Simulation summary

Q: What does r2SCAN+rVV10 on r2SCAN geometries give for one impact of a neutral 50 eV Ar atom on hydrogen-terminated silicon (100) in the 2×1 reconstruction (one H at each end of every dimer) (incident at 55° from the normal, on a line that passes 1.74 Å from H 1.4 Å above the top and 0.54 Å from H 1.4 Å above the top, slab at 0 K, at the moment of the greatest force on the projectile) (remark: not checked against measurements; one trajectory, not a mean)?
A: The E_pot − E_pot(slab at rest, projectile at ∞) is 11.20 eV.